Computed values

When CoFe₂Mn₂ (I4/mmm) is calculated with HISS, the density of states within about 0.4 eV of the Fermi level is 0.269 states/eV per atom, the spin polarisation near the Fermi level is -21.77 % and the largest spin moment on one atom is 3.713 μB.

We ran r2SCAN+D3(BJ)-ATM on S substituting for O in ZrSiO4 (I41/amd) (1 in 32) (remark: doubtful: the cell isn't fully relaxed) and found that its substitution energy is 5.31 eV.

We ran DFT (LDA) on Al₂Ga₃N₂P₃ (Cm) (remark: doubtful: it includes the strain energy of another functional's geometry) and found that its formation energy is -0.63 eV/atom.

When substitutional In on the Zn site (InZn) (site 4 of 5) in MgS₄Se₂Zn₅ (Cm) (1/10 substitution) is calculated with DFT (PBEsol), the substitution energy is 1.66 eV.